DFT results

Task: estimate the PBEsol result for a slab cut parallel to the (11-20) plane of Ho<sub>2</sub>CF<sub>2</sub> (~7 Å thick).
Answer: ionization potential 2.8 eV

Q: What does HSE06 give for Zn<sub>4</sub>K<sub>2</sub>SrRb<sub>5</sub>Ge<sub>4</sub> [P1] (two solute atoms near each other) (remark: doubtful)?
A: The net spin moment of the cell is 2 μB.

Task: estimate the PBEsol+DMFT result for CoRuZrHf (1 1 0) [F-43m] (6.7 Å slab).
Answer: largest lasting moment of a d shell in the paramagnet 0.443 μB, largest instantaneous moment of a d shell 1.518 μB and mass enhancement of the quasiparticles 1.273

Q: What does rMS-RPBEl give for a neutral Ge-on-Si antisite in Sr2AgGeSi2 [Fmmm] (24-atom cell)?
A: The density of states within about 0.4 eV of the Fermi level is 0.209 states/eV per atom.

Task: estimate the r2SCAN result for an arsenic atom occupying a phosphorus lattice site (AsP) in ZnAgPS<sub>4</sub> [I-4] (1 out of 5).
Answer: lattice constant a 5.791 Å, lattice constant c 9.327 Å, mean distance from the doped site to its 4 nearest neighbours 2.181 Å and change in volume per atom 0.821 %

Q: What does mTASK give for a slab cut parallel to the (110) plane of BeGeN<sub>2</sub> (approximately 7 Å thick, indexed in the ordered unit cell, with Ca on the outermost Be sites) (remark: doubtful)?
A: The calculated band gap is 1.9 eV.

Task: estimate the vdW-DF-C09 result for B substituting for C in V4SnC2Se [P-6m2] (1 in 8).
Answer: density of states within about 0.4 eV of the Fermi level 0.730 states/eV per atom

Q: What does mBEEF give for Sn substituting for Si in Fe4IrCoSi2 [P-4m2] (1 in 8) (remark: doubtful: it includes the strain energy of another functional's geometry)?
A: The substitution energy is 1.7 eV.

Task: estimate the r2SCAN result for Co<sub>2</sub>Zr<sub>3</sub>Mg (1 1 0) [P4/mmm] (6.5 Å slab) (remark: doubtful).
Answer: work function 3.7 eV

Q: What does HSE06 give for Ta2NbV2N5 [P3m1]?
A: The density of states within about 0.4 eV of the Fermi level is 0.048 states/eV per atom.

Q: What does r2SCAN give for a copper atom occupying a magnesium lattice site (CuMg) in Rh<sub>3</sub>MgB [C2] (1 out of 6)?
A: The substitution energy is 1.4 eV.

Task: estimate the r2SCAN result for CoMn<sub>3</sub> (0001) [P6<sub>3</sub>/mmc] (7.8 Å slab).
Answer: work function 5.0 eV

Q: What does PBEsol give for a nickel atom occupying an aluminum lattice site (NiAl) (site 1 of 2) in Al<sub>4</sub>Ag [I4/m] (1 out of 32)?
A: The lattice constant a is 6.350 Å, the lattice constant c is 4.000 Å, the mean distance from the doped site to its 12 nearest neighbours is 2.759 Å and the change in volume per atom is -1.515 %.

Q: What does PBEsol give for HfCaN<sub>2</sub> [R-3m]?
A: The formation energy is -1.7 eV/atom.

Task: estimate the HSE06 result for ZnLa<sub>2</sub>Mg (1 1 0) [Fm-3m] (10.7 Å slab).
Answer: calculated band gap 0.0 eV

Q: What does PBEsol give for a (100) film of Co3Pt4Ni2 (about 8 Å thick (on the ordered crystal's own axes), with Cu for the outermost Pt)?
A: The mean distance to the nearest neighbour is 2.455 Å, the height between the outermost atoms is 6.214 Å and the distance from a replaced site to the nearest atom of the rest of the film is 2.463 Å.

Q: What does PBEsol give for a gold atom occupying a tin lattice site (AuSn) in Sn<sub>2</sub>PbSe<sub>2</sub>Te [P2<sub>1</sub>] (1 out of 8)?
A: The calculated gap between filled and empty levels is 0.000 eV.

Q: What does PBEsol give for Ru<sub>4</sub>NbTi<sub>3</sub> (1 1 0) [P4/mmm] (6.5 Å slab)?
A: The work function is 4.6 eV.

Task: estimate the PET-MAD-S 1.6 (machine-learned potential) result for AlCu<sub>2</sub>PtSc<sub>4</sub> [R-3m].
Answer: bulk modulus 89 GPa

Q: What does LDA give for a slab cut parallel to the (100) plane of TlHBr<sub>2</sub> (roughly 7 angstroms thick, using the ordered phase's crystallographic axes)?
A: The ionization potential is 6.3 eV.

Task: estimate the HSE06 result for Zr<sub>5</sub>HfC<sub>4</sub> (1 0 0) [C2/m] (20.8 Å slab).
Answer: calculated band gap 0.0 eV

Q: What does HSE06 give for the (010) surface of CoTiRhSe4 [Cm] (3.5 Å film)?
A: The ionization potential is 5.9 eV.

Q: What does MACE-MPA-0 (machine-learned potential) give for Hf<sub>8</sub>B<sub>3</sub>C<sub>5</sub> [I4/mmm]?
A: The formation energy is -0.8 eV/atom.

Task: estimate the r2SCAN result for a neutral Ni vacancy (site 5 of 7) in CoPdNi14 [Amm2] (48-atom cell, from the pure elements).
Answer: formation energy 1.3 eV

Task: estimate the HSE06 result for a neutral iodine-site vacancy (VI) (site 2 of 3) in CuI<sub>3</sub> [P-1] (32-atom supercell).
Answer: density of states within about 0.4 eV of the Fermi level 0.421 states/eV per atom

Q: What does r2SCAN give for the (11-20) surface of Zr2AlC [R-3m] (6.6 Å film)?
A: The mean distance to the nearest neighbour is 2.351 Å, the distance between the film's outermost nuclei is 4.903 Å and the shortest distance between two atoms is 2.157 Å.

Q: What does optB86b-vdW+SOC give for U<sub>2</sub>AsN<sub>2</sub> (11-20) [P-3m1] (7.6 Å slab) (remark: doubtful: the cells may be in different spin or electronic states, so their differences needn't come from the stated change)?
A: The magnetic moment is 0.4 μB/atom.

Task: estimate the HSEsol result for Ni<sub>2</sub>TiSi<sub>6</sub> [P-3m1].
Answer: calculated band gap 0.0 eV

Q: What does PBEsol give for an iodine atom occupying a sulfur lattice site (IS) (site 1 of 2) in Zn<sub>3</sub>S<sub>2</sub>Te [P3m1] (doped with 25% iodine)?
A: The calculated gap between filled and empty levels is 0.000 eV.

Q: What does rMS-RPBEl give for VTiGe (1 0 0) [Pnma] (13.2 Å slab)?
A: The density of states within about 0.2 eV of the Fermi level is 0.731 states/eV per atom.

Q: What does PBEsol give for NiRu<sub>3</sub>Mo<sub>2</sub> (11-20) [P3m1] (8.1 Å slab)?
A: The density of states within about 0.2 eV of the Fermi level is 1.189 states/eV per atom.

Q: What does r2SCAN+rVV10 give for a neutral Ta vacancy (site 1 of 2) in a sheet of Ta2W2MoS10 (30-atom cell, from the pure elements) (remark: doubtful: it includes the strain energy of another functional's geometry)?
A: The formation energy is 6.6 eV.